DFT results

According to BEEF-vdW, the Ti2RuCoSi2 (100) surface in Pmn2_1 (7.6 Å thick layer) has a density of electronic states g(E) within roughly 0.2 eV on either side of the Fermi level of 0.868 states/eV per atom.

At the r²SCAN-L level, the CaPtPdIn (110) surface in F-43m (7.1 Å thick layer) shows a density of electronic states g(E) within roughly 0.2 eV on either side of the Fermi level of 0.420 states/eV per atom.

According to DFT (r2SCAN), the BeAg2SnSe4 (100) surface in I-4 (11.8 Å thick layer) has a calculated energy band gap of 0.00 eV.

At the hybrid DFT (HSE06) level, the Li4SrBi2 (11-20) surface in R-3m (7.2 Å thick layer) shows an EA of 3.39 eV.

At the DFT (PBEsol) level, the Sc_Nb defect in NbMo7 in R-3m (1-in-4 replacement) shows a density of electronic states g(E) within roughly 0.4 eV on either side of the Fermi level of 0.536 states/eV per atom.

At the hybrid DFT (HSE06) level, the Mg_Sr^× defect (next to 7 Zn) in Sr4MgZn3 in Pmm2 (32-atom cell, chemical potentials of the pure elements) (remark: doubtful: it includes the strain energy of another functional's geometry) shows a formation energy of 0.47 eV.

At the hybrid DFT (HSE06) level, Pd13Sn2 in P-1 shows a density of electronic states g(E) within roughly 0.4 eV on either side of the Fermi level of 0.627 states/eV per atom.

According to hybrid DFT (HSE06), the Ca_Na defect in CsNa2H3 in Immm (1-in-18 replacement) has a ΔE_sub of 0.58 eV.

At the HSEsol level, the zinc metagermanate (001) surface in Pnma (5.0 Å thick layer) shows a calculated energy band gap of 3.23 eV.

At the DFT (PBEsol) level, BaIr4Ge6 in I-42m shows a density of electronic states g(E) within roughly 0.4 eV on either side of the Fermi level of 0.245 states/eV per atom.

At the HSE03 level, the La3NTeSe (110) surface in P2_1/m (3.8 Å thick layer) shows an EA of 2.58 eV.

According to DFT (PBEsol), PtCoNiCu3 in Cm has an atomic volume of 11.8 Å³/atom.

At the DFT (r2SCAN) level, the Ti5Ru (110) surface in P4/mmm (4.3 Å thick layer) shows a mean nearest-neighbor separation of 2.550 Å, an extent of the slab's atomic coordinates along the surface normal of 2.035 Å and a shortest interatomic distance d_min of 2.484 Å.

At the hybrid DFT (HSE06) level, a thin film exposing the (110) face of Ba3Ca (with a thickness of about 14 Å) (remark: doubtful: this k-mesh is coarse for a metal) shows a work function of 2.42 eV.

At the DFT (r2SCAN) level, the Si_Al defect (14-fold site) in Ti2Co4Al3 in P-3m1 (1-in-12 replacement) (remark: doubtful) shows a ΔE_sub of 0.15 eV.

At the r²SCAN+rVV10 level, the Sr_Ba defect (site 2 of 3) in Ba3LaTi4O12 in P4/mmm (1-in-6 replacement) shows a ΔE_sub of -0.28 eV.

According to HSEsol, a 2D form of MgPSe3 in R-3 (3-layer) has a calculated direct gap E_g,dir of 2.980 eV.

At the DFT (r2SCAN) level, Sc2IrAg in Fm-3m shows a density of electronic states g(E) within roughly 0.4 eV on either side of the Fermi level of 0.573 states/eV per atom.

According to DFT (PBEsol), the Zn_Au defect in Ba2AuCu in Pmc2_1 (1-in-8 replacement) has a density of electronic states g(E) within roughly 0.4 eV on either side of the Fermi level of 0.675 states/eV per atom.

According to rVV10, CrSeI in P21/m has an E_form of -0.59 eV atom⁻¹.

At the GAM level, the Pb5SSe2Te2 (100) surface in I4mm (9.3 Å thick layer) shows an EA of 3.52 eV.

At the DFT (r2SCAN) level, the V_Ta^× defect (next to 3 Al, 12 Mn and 1 Ta) in Ta2CrMn8Al in P3m1 (36-atom simulation cell) (remark: doubtful) shows an average outward movement of the atoms coordinating the defect site of 0.026 Å and a maximum host-atom displacement Δr_max of 0.077 Å.

At the DFT (PBEsol) level, the MnIr4 (110) surface in I4/m (12.7 Å thick layer) (remark: not the ground state) shows a surface energy of 3.53 J/m².

At the DFT (r2SCAN) level, the S_I defect in Cs3Au2I in P4/mmm (1-in-4 replacement) (remark: doubtful: the moment doesn't fit the electron count, so bands are partly filled on this k-mesh) shows a total spin magnetic moment of the cell of 0.870 μB and a highest spin moment of any atom of 0.422 μB.